Mg₄P₆N₁₂Te(221) surface (I4̄3m, #217) | r2SCAN (remark: may be polar) | E_surf: 2.2 J m⁻²
RuAsSe (P-1) | r2SCAN+rVV10 | average volume per atom: 18 A^3/atom
SrMo₄O₈ (P1̄, #2) | r2SCAN | modulus of elasticity in shear: 61 GPa | E: 154 GPa
Ir2Cu3 (R-3m), (0001) surface | PBEsol | E_surf: 1.8 J m⁻²